With r2SCAN+rVV10 shifted to the HSE06 gap, we obtain for C2H4N4 (Cc) a refractive index at long wavelengths of 1.65, an electronic permittivity of 2.72, a refractive index at 589 nm of 1.67, a birefringence at long wavelengths of 0.290, a birefringence at 589 nm of 0.305 and a Abbe number of 47.

With r2SCAN shifted to the HSE06 gap, we obtain for HgTiTeO6 (P-31c) a refractive index at long wavelengths of 2.15, an electronic permittivity of 4.64, a refractive index at 589 nm of 2.23, a birefringence at long wavelengths of 0.099, a birefringence at 589 nm of 0.105 and a Abbe number of 20.